Simulation summary

reaction Rh(EtCp)(cod)* + O* → Rh(cyclo[CCH2CH2CHCHCH2CH2CH])(EtCp)* + OH* on Rh(211) precovered with 7.9 O per nm², 1.78 nm² cell, cod: 1,5-cyclooctadiene by rev-vdW-DF2 (remark: this method missed its lab check on clean surfaces' barriers; the barrier may be too high, as the path starts above the reactants' lowest state; the surface itself rearranges; it binds differently on the clean surface; the clean surface's cell may differ in width) → energy of the transition state less that on the clean surface, both relative to the gas 3.48 eV
the reaction (CH3)2NNH2* → N(CH3)2* + NH2* on Ir(111) precovered with 1.9 (MeCp) per nm², 1.61 nm² cell by RPBE//rev-vdW-DF2 (remark: the clean surface's cell may differ in width) → energy of the transition state less that on the clean surface, both relative to the gas 0.89 eV
the reaction Ru(dmbd)(CO)3* + O* → Ru(CO)3* + CH3C(CH2)C(CH3)CH2O* on Ru(10-15) precovered with 5.9 O per nm², 1.69 nm² cell, dmbd: 2,3-dimethylbutadiene by rev-vdW-DF2 (remark: this method missed its lab check on clean surfaces' barriers; the layer rearranges into a higher form than its reference, and a lower one may exist; the search may have missed a lower arrangement of the layer; the clean surface was searched harder than the layer; only an estimate, as no saddle converged; it binds differently on the clean surface; the clean surface's cell may differ in width) → energy of the transition state less that on the clean surface, both relative to the gas 2.62 eV
Al(CH3)3* → Al(CH3)2* + CH3* over Al3Sc(111) terminated by Al and Sc, cyclopentadienyl precoverage 3.0 nm⁻², slab area 2.03 × 10⁻¹⁴ cm² per cell by RPBE//rev-vdW-DF2 (remark: the surface itself rearranges; may include a further rebuilding of the surface; it binds differently on the clean surface; the clean surface's cell may differ in width) → energy of the transition state less that on the clean surface, both relative to the gas 1.59 eV
the reaction H2O2* → OOH* + H* on Mo(110) precovered with 1.1 PhMe per nm², 1.75 nm² cell by r²SCAN+rVV10//rev-vdW-DF2 (remark: the same calculation in rev-vdW-DF2 missed its lab check on clean surfaces' barriers; only an estimate, as no saddle converged; a reactant or product has no intact minimum; the clean surface's cell may differ in width; the clean surface's value is doubtful) → energy of the transition state less that on the clean surface, both relative to the gas 0.03 eV
the reaction SiHCl3* → SiCl3* + H* on Si-terminated tetragonal MoSi2(112) precovered with 6.5 Br per nm², 1.24 nm² cell by r²SCAN+rVV10//rev-vdW-DF2 (remark: the same calculation in rev-vdW-DF2 missed its lab check on clean surfaces' barriers; the layer has a lower arrangement that the search missed; the surface itself rearranges; counts from the reactant's rearranged layer; the top may be too high, as its layer is in a higher form than the reactant's; it binds differently on the clean surface) → energy of the transition state less that on the clean surface, both relative to the gas 0.99 eV
reaction Co(iPr-amd)2* → Co(iPr-amd)* + iPr-amd* on Co/Si-terminated CoSi(100) precovered with 10.2 H per nm², 1.56 nm² cell, iPr-amd: N,N'-diisopropylacetamidinate by rev-vdW-DF2 (remark: this method missed its lab check on clean surfaces' barriers; the clean surface was searched harder than the layer; only an estimate, as no saddle converged; the clean surface's value is doubtful; it binds differently on the clean surface) → energy of the transition state less that on the clean surface, both relative to the gas 2.14 eV
SiH2I2* → SiH2I* + I* on C54-TiSi2(111), Si-terminated, 5.9 I nm⁻² precoverage, slab area 1.36 × 10⁻¹⁴ cm² per cell by optB88-vdW//rev-vdW-DF2 (remark: the same calculation in rev-vdW-DF2 missed its lab check on clean surfaces' barriers; the layer has a lower arrangement that the search missed; the surface itself rearranges; the clean surface was searched harder than the layer; it binds differently on the clean surface) → energy of the transition state less that on the clean surface, both relative to the gas 1.00 eV
the reaction CH2CHCH2* → CH2CHCH* + H* on Al/Rh-terminated RhAl(110) precovered with 5.9 AlCl per nm², 1.01 nm² cell by rev-vdW-DF2 (remark: this method missed its lab check on clean surfaces' barriers; a lower path, on which other bonds change too, may exist; only an estimate, as no saddle converged) → energy of the transition state less that on the clean surface, both relative to the gas 1.71 eV
reaction AlI3* → AlI2* + I* on Al-terminated θ-CuAl2(001) precovered with 1.1 iPr-amd per nm², 1.83 nm² cell, iPr-amd: N,N'-diisopropylacetamidinate by rev-vdW-DF2 (remark: this method missed its lab check on clean surfaces' barriers; the surface itself rearranges; the layer rearranges into a higher form than its reference, and a lower one may exist; the clean surface's value is doubtful; the clean surface's cell may differ in width) → energy of the transition state less that on the clean surface, both relative to the gas -0.09 eV
SiCl3OH(ads) → SiCl2OH(ads) + Cl(ads) on Mo3Si(110) (Si termination, O precoverage 11.8 nm⁻²), slab area 1.35 × 10⁻¹⁴ cm² per cell by rev-vdW-DF2 (remark: this method missed its lab check on clean surfaces' barriers; the layer has a lower arrangement that the search missed; the surface itself rearranges; the clean surface's value is doubtful) → energy of the transition state less that on the clean surface, both relative to the gas 0.67 eV
reaction Ru(CO)4* → Ru(CO)3* + CO* on Ru/Si-terminated CsCl-type RuSi(110) precovered with 5.1 Cl per nm², slab area 0.97 × 10⁻¹⁴ cm² per cell by rev-vdW-DF2 (remark: this method missed its lab check on clean surfaces' barriers; the barrier may be too high, as the path starts above the reactants' lowest state; the saddle has no imaginary mode on a rigid slab; the layer rearranges into a higher form than its reference, and a lower one may exist; the clean surface's value is doubtful) → energy of the transition state less that on the clean surface, both relative to the gas 0.65 eV
reaction Ru(acac)3* → Ru(acac)2* + acac* on Al-terminated RuAl(100) precovered with 22.3 Ru per nm², 1.61 nm² cell, acac: acetylacetonate by RPBE//rev-vdW-DF2 (remark: the barrier may be too high, as the path starts above the reactants' lowest state; the search may have missed a lower arrangement of the layer; the clean surface's value is doubtful; only an estimate, as no saddle converged; it binds differently on the clean surface) → energy of the transition state less that on the clean surface, both relative to the gas -2.92 eV
Al(CH3)2–Cl bond-breaking step Al(CH3)2Cl* → Al(CH3)2* + Cl* on Al-terminated Al3Ti(110) with 8.6 CH3 nm⁻² preadsorbed, slab area 1.4 × 10⁻¹⁴ cm² per cell by r²SCAN+rVV10//rev-vdW-DF2 (remark: the same calculation in rev-vdW-DF2 missed its lab check on clean surfaces' barriers; the layer has a lower arrangement that the search missed; the saddle has no imaginary mode on a rigid slab; the surface itself rearranges; the layer rearranges into a lower form than its reference; the layer is metastable; a reactant or product has no intact minimum; the clean surface's value is doubtful) → energy of the transition state less that on the clean surface, both relative to the gas 3.41 eV